compound, space group, case, functional, remark, result
rutile tin dioxide, -, "Y substitutional on Sn (Y_Sn), net spin 2 μB at charge +1 and 1 μB at charge 0", DFT-HSE06, such values missed their lab check, "effective phonon energy at charge +1, +1/0 configuration coordinate 24 meV; Franck–Condon relaxation energy in charge state 0 after a vertical transition from charge state +1 1.28 eV; Huang–Rhys factor S for relaxation in charge state 0 from the geometry of charge state +1 39; effective phonon energy at charge 0, +1/0 configuration coordinate 28 meV"
gallium nitride, -, "Si–Sc complex (Si_Ga–Sc_Ga), charge +1, atom: Si with 4 N at 1.75 to 1.79 Å, part of the defect", DFT-r2SCAN, -, ground-state Bader charge of Si 3.04 e
non-crystalline In–Ga–Zn oxide with [In]:[Ga]:[Zn] = 1:2:1, -, "O atom (bonded to 1 In and 2 Ga; 2.46 Å from the defect) at an O vacancy (charge 0; the missing O was bonded to 2 Ga and 1 Zn; nearest metals Zn at 1.6 Å, Ga at 1.7 Å, Ga at 2.3 Å, Ga at 2.8 Å and Zn at 3.7 Å)", HSE06 on r2SCAN geometries, such values missed their lab check; a learned potential made the glass, ¹⁷O NMR quadrupolar coupling parameter C_Q 5.31 MHz
"gallium zinc oxide (amorphous, 2 Ga per 1 Zn)", -, "Ga atom (with a share of the trapped electrons; neighbours O at 1.89, 1.89 and 1.94 Å; nearest metal Ga at 2.43 Å; 1.22 Å from the defect) at an O vacancy holding one H (charge -1; as H on metal; the missing O was bonded to 3 Ga; nearest metals Ga at 1.2 Å, Ga at 1.8 Å, Ga at 2.8 Å, Ga at 2.9 Å and Zn at 3.5 Å)", DFT-r2SCAN, such values missed their lab check; a learned potential made the glass; metals trap two of the electrons, C_Q (e²qQ/h) of ⁷¹Ga 16.7 MHz; electric field gradient asymmetry parameter 0.69
β-Si3N4(0001) with 6.0 NH2 and 6.0 NH per nm², -, "band of the scissor of NH2 bonded to Si (the higher in wavenumber of 2 such; one mode per cell) at the reacting site after the step N-H* + N-Hf(NH2)3* → (N)2Hf(NH2)2* + NH3 (earlier: HfCl4 binds at N-H and loses Cl as HCl, then NH3 replaces the grafted group's Cl with NH2, releasing HCl (three times)), 1.5 nm² cell", rev-vdW-DF2, not checked against measurements; the product may have lower forms, infrared intensity per cell for polarization perpendicular to the surface 5.8 km/mol
amorphous In-Ga-Zn oxide (In:Ga:Zn = 3:2:1), -, "O atom (neighbours Ga at 1.81 Å (which has 4 O), Ga at 1.88 Å (5 O), In at 2.10 Å (6 O); 3.44 Å from the defect) at an O vacancy (charge 0; the missing O was bonded to 3 In and 1 Ga; nearest metals In at 1.9 Å, In at 2.1 Å, In at 2.4 Å, Ga at 2.4 Å and Ga at 3.7 Å), 1 eV broadening, energy scale calibrated to ZnO's measured peak", r2SCAN with half a core hole, such values missed their lab check; a learned potential made the glass; it may ionize in a larger cell, "E_onset (O K-edge, σ = 0.25 Mb) 532.33 eV; centroid energy of the O K-edge absorption spectrum between 528 and 548 eV 539.56 eV; oxygen K-edge absorption peak energy (1st of 4 peaks) 534.0 eV; hν at the 2nd of 4 O K-edge absorption maxima 537.3 eV; O K-edge absorption peak energy (3rd of 4 peaks) 541.0 eV; oxygen K-edge absorption peak energy (4th of 4 peaks) 545.9 eV"
"indium gallium oxide (amorphous, 3 In per 1 Ga)", -, "O atom (neighbours In at 2.06 Å (which has 5 O), In at 2.14 Å (5 O), In at 2.36 Å (6 O), In at 2.42 Å (6 O); 3.62 Å from the defect) at an O vacancy (charge +2; the missing O was bonded to 4 In; nearest metals In at 2.1 Å, In at 2.2 Å, In at 2.4 Å, In at 2.6 Å and In at 3.5 Å)", HSE06 on r2SCAN geometries, such values missed their lab check; a learned potential made the glass; the structure isn't a minimum in HSE06, ¹⁷O NMR quadrupolar coupling parameter C_Q -2.85 MHz; electric field gradient asymmetry parameter 0.67
"HfO2(-111) (monoclinic, hydroxylated, 2.3 terminal OH nm⁻² + 2.3 bridging OH nm⁻²)", -, "C atom (in C13H17HfO; bonded to H, 2 C and Hf; one of 8 alike) of the adsorbed product of the step O-H* + Hf(MeCp)2Me(OMe) → O-Hf(MeCp)2(OMe)* + CH4, coverage 0.76 per nm²", PBEsol ΔSCF on r2SCAN+rVV10 geometries, not checked against measurements; the product may have lower forms, "core-level C 1s binding-energy shift (relative to C bonded to H, 2 C and Hf in gaseous Hf(MeCp)2Me(OMe), a mean over 4 such atoms) -0.11 eV"
CuAu-ordered GaAlAs2, P-4m2, "interstitial Pt (Pt_i), an ordered alloy", DFT-HSE06, -, distance between Pt and its nearest neighbor Ga in the 0 charge state 2.39 Å
the gas-phase abstraction SiH(N(CH3)2)3 + F → Si(N(CH3)2)3 + HF, -, -, PBE0-D3(BJ) on a saddle from the learned potential OrbMol-v2, not checked against measurements; DFT didn't confirm this saddle, E_elec(TS) − E_elec(separated reactants) on the doublet surface -24.1 kJ/mol
Ru(0001)-(2×2) with 0.25 ML of O in hcp sites, -, "O atom (bonded to C; one of 3 alike) of intact adsorbed Cr(CO)6, coverage 0.99 per nm²", PBEsol ΔSCF on r2SCAN+rVV10 geometries, "not checked against measurements; at best metastable, as a reacted form is lower", "O 1s BE shift (after adding the work function of the surface without adsorbates, reference: O attached to C in Cr(CO)6 vapor) -1.67 eV"
six-coordinate site of α-AlF3(01-12), -, "reaction AlCl2* + F* + SiCl4(g) → AlCl3* + SiFCl3(g) at a top Al atom (originally bonded to 6 F), 1.92 nm² cell", r2SCAN+rVV10, not checked against measurements; a state may be metastable, ligand uptake energy (negative = exothermic) 0.79 eV
the reaction 1/2 [Cu(Me-amd)]2(g) + 1/2 AlI3(g) → Cu(s) + 1/2 AlI(g) + CH3CHNCH3(g) + HCN(g) + HI(g), -, "Me-amd: N,N'-dimethylacetamidinate", r2SCAN+rVV10//rev-vdW-DF2, "this method missed its lab check, putting depositions too far uphill", "reaction energy without zero-point or thermal corrections 3.32 eV; ΔrG at 200 °C, pi = 1 bar for every gas 1.14 eV; ΔrG at 300 °C, pi = 1 bar for every gas 0.75 eV; ΔrG at 400 °C, pi = 1 bar for every gas 0.36 eV"
"vacancy-compensated Si-doped AlN in the layered hexagonal phase, kept flat, with 6.25% Si and 2.08% vacancies per cation site", -, "clamped to the wurtzite phase's (0001) plane at -3% biaxial strain, one quasi-random Al44Si3N48 cell", DFT (LDA), not checked against measurements, lattice parameter a 2.988 Å; unit-cell parameter c 4.590 Å
"indium gallium oxide (amorphous, 1 In per 1 Ga)", -, "O atom (bonded to 1 In and 2 Ga at 1.85 to 2.07 Å), defect-free, quenched sample 6", LAK on r2SCAN geometries, such values missed their lab check; a learned potential made the glass, ¹⁷O NMR quadrupolar coupling parameter C_Q 4.43 MHz
otherwise clean GaAs(001)-β2(2×4), -, "reaction AsH3(g) + CH3* → AsH2* + CH4(g) (exchange with a surface group; the molecule's H atom bonds to the surface group's C atom, and the rest of the molecule stays on the surface) at a surface Ga atom at the trench's edge, a neighbouring As bears H, 2.55 nm² cell", r2SCAN+rVV10, not checked against measurements, "reaction energy from separated reactants to separated products -0.41 eV; reaction energy at the most stable site found, from separated reactants to separated products -0.94 eV; energy of the adsorbed products relative to the separated reactants, before desorption -0.64 eV"
substitutional Mg on the Mo site at the (112)[1-10] symmetric tilt grain boundary of C11b MoSi2, -, 1.22 solute atoms per nm², RPBE, not checked against measurements, "ΔE_seg, most stable site, referenced to the like site in bulk MoSi2 (negative for binding) -1.13 eV"
gaseous Zr(OiPr)2, -, name: diisopropoxozirconium, binary-encounter-Bethe (BEB) theory on G0W0 levels//ωB97X-D3(BJ), not checked against measurements; a ground state's spin is unsure; spin-contaminated, electron collisional ionisation rate coefficient in a Maxwellian plasma with kT_e = 2 eV 3.1e-15 m³/s; electron collisional ionisation rate coefficient in a Maxwellian plasma with kT_e = 3 eV 1.3e-14 m³/s; electron collisional ionisation rate coefficient in a Maxwellian plasma with kT_e = 5 eV 5.4e-14 m³/s; electron collisional ionisation rate coefficient in a Maxwellian plasma with kT_e = 10 eV 2.2e-13 m³/s
Ge dangling-bond defect of the Ge_2O≡Ge type near the interface of Al2O3 on Ge(001), -, "0.3 Å into the Ge from interface 2, the lower (001) face of Ge against Al2O3, total charge 0, reaction: Ge-H + HF → Ge-F + H2", DFT-r2SCAN, one path at one site in one model; the reactants have a lower arrangement; the products have a lower arrangement; not checked against measurements, energy of the final state relative to the initial state 0.65 eV
4H-silicon carbide, P63mc, "Ti–N complex (Ti_Si–N_C), 4H polytype, charge 0, spin 1/2, on the hexagonal site of C and the quasi-cubic site of Si, about Cs symmetry, nucleus: Si with 4 C at 1.85 to 1.91 Å, 3.22 Å from the atom with the most spin", r2SCAN on HSE06 geometries, the isotropic part lacks core polarization, isotropic hyperfine constant a(²⁹Si) -43.8 MHz; ²⁹Si anisotropic hyperfine parameter b (with A∥ = a + 2b) -1.77 MHz
(2×2)-O_fcc/Ir(111) at θ_O = 0.25, -, "N atom (bonded to 2 C and Ta; N-C 1.45 to 1.46 Å, N-Ta 2.04 Å; one of 2 alike) of intact adsorbed Ta(NMe2)5, coverage 0.98 per nm²", r2SCAN ΔSCF on r2SCAN+rVV10 geometries, "not checked against measurements; at best metastable, as a reacted form is lower; the hole is probably overscreened in this small cell", "core-level N 1s binding-energy shift (relative to N bonded to 2 C and Ta in gaseous Ta(NMe2)5, which has several such atoms, after adding the adsorbate-free surface's work function) 0.57 eV; final-state (screening) part of the N 1s shift (relative to N bonded to 2 C and Ta in gaseous Ta(NMe2)5, which has several such atoms, after adding the adsorbate-free surface's work function) -1.53 eV"
short-circuited IrO2(100)/Hf0.5Zr0.5O2(001)/IrO2(100) capacitor with a polar Pca2_1 film and O-terminated electrodes, -, "8 cation planes thick, ordered alloy, rutile IrO2 strained to fit the film, abrupt single-domain model, polarization counted from cubic fluorite, with 1/2 N added for each outermost cation at its top interface, polarized toward the top interface", PBEsol with a finer k-mesh on r2SCAN+rVV10 geometries, the same calculation in HSE06 missed its lab check, electron injection barrier at the electrode from which the polarization points away 3.03 eV; Φn (P pointing toward the interface) 2.31 eV; p-type SBH (polarization away from the interface) 0.96 eV; p-type SBH (polarization into the interface) 1.69 eV
"SiO2(101) (α-cristobalite, 4.9 single silanols/nm²)", -, "band of the O-H stretch of weakly hydrogen-bonded OH bonded to Hf (one mode per cell) at the reacting site after the step O-Hf(C5H5)(NMe2)(OH)* + H2O → O-Hf(C5H5)(OH)2* + HNMe2 (earlier: HfCp(NMe2)3 binds at O-H and loses NMe2 as HNMe2, then H2O replaces the grafted group's NMe2 with OH, releasing HNMe2), 1.6 nm² cell", r2SCAN+rVV10, not checked against measurements; the product may have lower forms, infrared intensity per cell for polarization perpendicular to the surface 25 km/mol
orthorhombic titanium monosilicide, Pnma, Ga substitutional on Ti (Ga_Ti), RPBE on r2SCAN geometries, not checked against measurements, "Ga impurity formation energy, referenced to bulk Ga and bulk Ti 3.50 eV"
gas-phase ligand exchange Pt(CH3)2(cod) + SiH3N(CH3)2 → Pt(N(CH3)2)(CH3)(cod) + SiH3CH3, -, "cod: 1,5-cyclooctadiene", PBE0-D3(BJ)//ωB97X-D3(BJ), not checked against measurements, "ΔH‡ (298 K, singlet path, vs. separated reactants) 144.3 kJ/mol"
cubic nickel monoaluminide, Pm-3m, "boron atoms randomly occupying aluminum lattice sites, 11.8 per 100 lattice sites, or 24% of the Al sites", r2SCAN on PBEsol geometries, the lattice partly rebuilt itself on relaxing; not fully relaxed, estimated relative weight of Ni states in the Fermi-level PDOS 89 %; estimated relative weight of Al states in the Fermi-level PDOS 7 %; estimated relative weight of B states in the Fermi-level PDOS 4 %
oxygen vacancy with an added hydrogen atom near the interface of monoclinic HfO2(001) deposited on amorphous SiO2, -, 0.2 Å into the monoclinic HfO2 from interface 1, DFT-r2SCAN, one site in one model; the defect moves or rebonds away from this site; the passivant doesn't stay bonded at the defect; includes a wider rearrangement of the stack; its depth differs with its charge; not checked against measurements, passivation reaction energy (negative if exothermic) exchanging atoms with H2 molecules (Fermi level at mid-gap of monoclinic HfO2) -0.45 eV
[Rh(NH3)(H2O)5]3+ in water, -, "octahedral, singlet", ωB97M-V/SMD//B3LYP-D4 with no outer waters, -, E(HOMO) -11.783 eV; ε_LUMO (orbital may be diffuse) -0.661 eV; implicit solvation energy -1978.5 kJ/mol; dipole moment relative to the centre of mass 1.37 D
amorphous In-Ga oxide (In:Ga = 1:2), -, "In atom (neighbours O at 2.09, 2.12, 2.13, 2.26, 2.35 and 2.62 Å; nearest metal Ga at 3.10 Å; 5.3 Å from the defect) at an O vacancy (charge +1; the missing O was bonded to 1 In and 2 Ga; nearest metals Ga at 2.0 Å, In at 2.0 Å, Ga at 2.5 Å, Ga at 3.0 Å and Ga at 3.4 Å)", LAK on r2SCAN geometries, not checked against measurements; a learned potential made the glass; the isotropic part lacks core polarization; this form is never the stable one in HSE06, isotropic hyperfine parameter a for In-115 76.2 MHz; principal value of A(¹¹⁵In) with the smallest magnitude 75.0 MHz; ¹¹⁵In hyperfine coupling tensor principal component (intermediate in magnitude) 75.1 MHz; principal value of A(¹¹⁵In) with the largest magnitude 78.6 MHz
a-InGaZnO4, -, "reaction Ga-O + NH3 → Ga-NH2 + H-O of one molecule with one Ga-O bond, at one 2 Å bond picked for a low transition state, with the attacked Ga bonded to 5 O, and the leaving O to 2 Ga and 2 In at angles of 93°, 100° and 121° to the bond", r2SCAN+rVV10, "barely checked against measurements; a learned potential made the glass; other bonds change too; probably about 0.2 eV too low, to judge by coupled cluster on molecules; the search is unsure in glasses with a metal; includes the molecule's move from another atom, where it may react more easily; the attacked bond doesn't fully break", activation energy relative to the molecule's lowest-energy state next to the bond 1.13 eV
stibnite antimony trisulfide, -, "Hf substitutional on Sb (Hf_Sb), on the 4c site with 5 S neighbours at a mean 2.70 Å", r2SCAN+rVV10 with HSE06 band edges, a further charge may be stable; this method missed its lab check, upper limit of the stable charge-state range 1 e; lower limit of the stable charge states -1 e
ZrSiO4, I41/amd, "P on O's site, with the pure elements as reservoirs", DFT-HSE06, not checked against measurements, formation energy at the VBM for charge state -1 12.49 eV